DFT results

Task: estimate the PBE0-D3(BJ) result for the gas-phase reaction ZnCl → Zn + Cl.
Answer: Zn-Cl distance to the leaving ligand in the reactant 2.141 Å, total Wiberg-Mayer bond order to the leaving ligand 0.50, relaxed force constant of the bond that breaks 191 N/m, Bader charge on the leaving ligand in the reactant -0.58 e and electronic dissociation energy to unrelaxed fragments 223 kJ/mol